Computed values

r²SCAN+rVV10 predicts that HfCl4/β-Si3N4(0001) with 6.0 F nm⁻² and 6.0 NH nm⁻² (coverage 0.67 per nm², intact) has an E_def,surf of 0.07 eV, an E(adsorbate in adsorbed geometry) − E(relaxed free adsorbate) of 0.20 eV, an interaction energy of the deformed adsorbate and surface of -0.93 eV, a nonlocal correlation contribution to the adsorption energy (dispersion) of -0.39 eV, a zero-point vibrational energy difference upon adsorption of 0.02 eV and a highest harmonic wavenumber of the adsorbate of 388 cm⁻¹.